Simulation summary

DFT (LDA) gives D023 zirconium trialuminide in I4/mmm a calculated band gap E$_{g}$ of 0.0 eV. Experimentally, it has a band gap of 0 eV (tetragonal, a metal, no gap).
DFT-PBEsol predicts that MoReVNbB$_{4}$ in Amm2 (superlattice period 2 + 2) has a volume of 10 Å³/atom.
DFT-r2SCAN gives the barium strontium cadmium antimonide BaSrCd$_{2}$Sb$_{4}$ in P4/nmm (superlattice period 2 + 2) a volume of 31 Å³/atom.
DFT-PBEsol predicts that the Ta-Mo-Fe compound Ta$_{2}$MoFe in P4/mmm (remark: doubtful) has a MAE (positive for easy axis) of 0.129 meV/atom.
DFT-r2SCAN predicts that the iron cobalt ruthenium germanide FeCoRuGe in F$\bar{4}$3m (superlattice period 1 + 1) has a near-Fermi-level density of states (DOS, window half-width ≈ 0.4 eV) of 0.274 states/eV per atom, an electron spin polarization in an energy window around E$_{F}$ of 48.70 %, a modulus of rigidity (Hill average) of 83.86 GPa, a VRH-averaged elastic modulus E of 223.6 GPa, a maximum spin magnetic moment on a single atom of 3.157 μB and a Poisson's ratio from the Hill-averaged bulk and shear moduli of 0.333.
optB88-vdW gives the scandium zirconium nitride ScZrN$_{2}$ in P4/mmm a near-Fermi-level density of states (DOS, window half-width ≈ 0.4 eV) of 0.231 states/eV per atom.
PET-OMAD-S (machine-learned potential) gives the molybdenum tungsten nitride MoWN$_{4}$ in P$\bar{6}$m2 (superlattice period 1 + 1) a formation energy of -0.5 eV per atom.
DFT-PBEsol predicts that the barium zirconium niobium oxide Ba$_{2}$ZrNbO$_{6}$ in P4/mmm (superlattice period 1 + 1) has a formation energy of -3.2 eV per atom.
EAM (force field) gives the Mo-Pd compound MoPd$_{2}$ in I4/mmm an elastic stiffness constant C$_{44}$ of 51.72 GPa, a Poisson's ratio from the Hill-averaged bulk and shear moduli of 0.403, a polycrystalline P-wave velocity of 4.033 km s⁻¹, an aggregate shear-wave velocity V$_{S}$ of 1.625 km s⁻¹ and an elastic-constant Debye temperature T$_{D}$ of 218.2 K.
optPBE-vdW predicts that the W-Pt-Rh-Co compound WPtRhCo in Ama2 (superlattice period 1 + 1) (remark: doubtful: it includes the strain energy of another functional's geometry) has a formation energy of -0.2 eV per atom.
SOGGA predicts that CuAuCs$_{2}$TeSe in C2/m (superlattice period 2 + 2) has a hole effective mass (harmonic mean over directions) of 0.485 m₀.
PET-MAD-S 1.6 (machine-learned potential) gives the Ta-Nb-Pt compound Ta$_{3}$Nb$_{3}$Pt$_{2}$ in R$\bar{3}$ (superlattice period 2 + 2) a modulus of rigidity (Hill average) of 53.40 GPa, a VRH-averaged elastic modulus E of 145.8 GPa, a Poisson's ratio from the Hill-averaged bulk and shear moduli of 0.365, a polycrystalline P-wave velocity of 4.137 km s⁻¹, an aggregate shear-wave velocity V$_{S}$ of 1.908 km s⁻¹ and an elastic-constant Debye temperature T$_{D}$ of 248.2 K.
DFT-HSE06 predicts that the iron aluminum nitride Fe$_{6}$Al$_{2}$N in P4/mmm has a maximum spin magnetic moment on a single atom of 2.865 μB.
r²SCAN+D3(BJ) predicts that Zn$_{2}$SeS in P$\bar{4}$m2 (superlattice period 1 + 1) has a calculated band gap E$_{g}$ of 2.2 eV.
MACE-MPA-0 (machine-learned potential) predicts that SrAsH in R3m has an elastic stiffness constant C$_{44}$ of 31.23 GPa, a Poisson's ratio from the Hill-averaged bulk and shear moduli of 0.263, a polycrystalline P-wave velocity of 4.212 km s⁻¹, an aggregate shear-wave velocity V$_{S}$ of 2.390 km s⁻¹ and an elastic-constant Debye temperature T$_{D}$ of 280.0 K.
DFT-HSE06 gives the Mo-W-Al compound MoWAl$_{10}$ in P321 (superlattice period 2 + 2) a calculated band gap E$_{g}$ of 0.0 eV.
SG4 gives ZrNbAl in P4/nmm a near-Fermi-level density of states (DOS, window half-width ≈ 0.4 eV) of 0.853 states/eV per atom.
DFT-PBEsol gives the Ag-Ru-Rh-Co compound AgRuRh$_{2}$Co$_{2}$ in Pmm2 (superlattice period 1 + 1) a near-Fermi-level density of states (DOS, window half-width ≈ 0.4 eV) of 1.350 states/eV per atom, an electron spin polarization in an energy window around E$_{F}$ of -19.93 % and a maximum spin magnetic moment on a single atom of 1.783 μB.
vdW-DF3-opt1 predicts that SiGe in P2$_{1}$ (superlattice period 2 + 2) has a volume of 19 Å³/atom.
DFT-PBEsol gives the Ti-Al-Sn compound Ti$_{6}$AlSn in P$\bar{3}$m1 (superlattice period 2 + 2) an elastic-constant Debye temperature T$_{D}$ of 315.8 K.
SevenNet-0 (machine-learned potential) gives the Fe-Ir-Co compound FeIr$_{2}$Co in P4/mmm a modulus of rigidity (Hill average) of 80.76 GPa, a VRH-averaged elastic modulus E of 221.5 GPa, an elastic stiffness constant C$_{11}$ of 356.8 GPa, an elastic stiffness constant C$_{12}$ of 264.0 GPa, an elastic stiffness constant C$_{13}$ of 250.8 GPa and an elastic stiffness constant C$_{33}$ of 346.2 GPa.
SevenNet-0 (machine-learned potential) predicts that the strontium copper silicide SrCu$_{3}$Si in P4/nmm has a modulus of rigidity (Hill average) of 29.31 GPa, a VRH-averaged elastic modulus E of 77.65 GPa, an elastic stiffness constant C$_{11}$ of 95.26 GPa, an elastic stiffness constant C$_{12}$ of 56.70 GPa, an elastic stiffness constant C$_{13}$ of 61.93 GPa and an elastic stiffness constant C$_{33}$ of 118.7 GPa.
DFT-r2SCAN predicts that CdMgBeSSe$_{2}$ in Pmm2 (superlattice period 1 + 1) has a volume of 23 Å³/atom.
DFT-PBEsol gives the Ta-V-Fe-Ru compound Ta$_{4}$V$_{2}$FeRu in P4/mmm (superlattice period 1 + 1) a ρ of 13.68 g cm⁻³, an average nearest-neighbor distance of 2.676 Å, a length of lattice vector a of 3.092 Å, a cell parameter along the c axis of 12.48 Å, a mean separation ⟨d⟩ between iron and its 8 closest neighbors of 2.651 Å and a mean separation ⟨d⟩ between ruthenium and its 8 closest neighbors of 2.718 Å.